Compound & Symmetry & System & Method & Remark & Quadrupole coupling eQVzz/h of ⁴⁷Ti [MHz] \\
\hline
rutile TiO2 & P42/mnm & Mo on Ti's site, charge +1, spin 1/2, about Cs symmetry, nucleus: Ti with 6 O at 1.93 to 2.01 Å, 3.61 Å from the atom with the most spin, mean of 2 alike & r²SCAN on HSE06 geometries & not checked against measurements; its structure isn't quite that of the measured centre & -17.8 \\